Computed values

Calculations on trigonal Ir$_{3}$Si$_{2}$ (P-3m1, no. 164) ((0001) in-plane biaxial strain of +1%) with LDA yield a N(E) within ~0.2 eV of E$_{F}$ of 0.203 states/eV per atom, a strain energy E$_{s}$ of 3.032 meV atom⁻¹ and an average in-plane normal stress (+ tensile, − compressive) of 3.594 GPa.
Calculations on Mg4Pt2PdAu (R-3m) with r2SCAN yield a formation energy per atom of -0.78 eV atom⁻¹.
With r2SCAN0, we obtain for In2Si2O7 (C2/m) (at 3 GPa) a calculated E$_{g}$ (direct) of 6.114 eV.
With r2SCAN, we obtain for cubic CrSn$_{12}$ (Im-3, no. 204) a magnetization M of 0.28 μB/atom.
Calculations on SrY2S3 (P-3m1) (P3m1 order with 17% unlike pairs) with r2SCAN yield a formation energy per atom of -2.32 eV atom⁻¹.
Calculations on rhombohedral La$_{2}$MgO$_{6}$Si (R-3, no. 148) with SevenNet-0 (machine-learned potential) yield a formation energy per atom of -3.17 eV atom⁻¹.
Calculations on tetragonal La$_{2}$Mn$_{3}$Si$_{4}$Zn (P-4m2, no. 115) (in the ferromagnetic phase) with GAM yield a N(E) within ~0.2 eV of E$_{F}$ of 0.705 states/eV per atom, a degree of spin polarisation around E$_{F}$ of -26.16 % and a largest atomic spin magnetic moment of 3.467 Bohr magnetons.
With MACE-MPA-0 (machine-learned potential), we obtain for trigonal CoIrLaO$_{6}$ (P312, no. 149) (at 2 GPa) an average volume per atom of 12.9 Å³/atom.
Calculations on rhombohedral AlInSb$_{2}$ (R3m, no. 160) ((0001) in-plane biaxial strain of -1%) with mBJ yield a calculated E$_{g}$ (direct) of 1.032 eV.
With HSE06, we obtain for tetragonal CrIr$_{6}$Ta (P4/mmm, no. 123) a formation energy per atom of -0.50 eV atom⁻¹.
Calculations on YOBr (P4/nmm) with M05 yield a calculated band gap of 6.98 eV.
With SCAN0, we obtain for tetragonal Ba$_{3}$In$_{2}$O$_{6}$ (I4/mmm, no. 139) (remark: doubtful) a 589 nm reflectivity of 10.30 %.
Calculations on CoPtNiSi3 (Pmm2) with PET-OMat-S (machine-learned potential) (remark: doubtful: it relaxed to a cell whose proportions differ from the given one's by over 8%) yield a min. optical phonon freq. at Γ (imag. as negative) of 94.48 cm^-1.
Calculations on Se (Cmme) (at 3 GPa) with r2SCAN+D3(BJ) yield a cell length a of 4.083 Å, a b of 9.809 Å, a c lattice constant of 5.144 Å, a calculated density of 5.092 g/cm³, a mean nearest-neighbour (NN) spacing of 2.151 Å and a shortest Se–neighbor distance in the first coordination shell of 2.151 Å. Experiment gives Se (hexagonal chains, P3121) at ambient pressure a density of 4.81 g/cm³ (298 K).
With PBEsol, we obtain for monoclinic InO$_{6}$V$_{2}$ (C2/m, no. 12) ((001) in-plane biaxial strain of +2.25%) an average volume per atom of 11.6 Å³/atom.
With PET-OMat-S (machine-learned potential), we obtain for orthorhombic As$_{2}$GaIn$_{3}$Sb$_{2}$ (Amm2, no. 38) a K$_{0}$ of 45 GPa.